DFT results

rhombohedral BaO₃Ti; DD-PBE0; theoretical electronic band gap 3.78 eV [lab value: BaO3Ti (P4mm): band gap 3.3 eV (n-type)]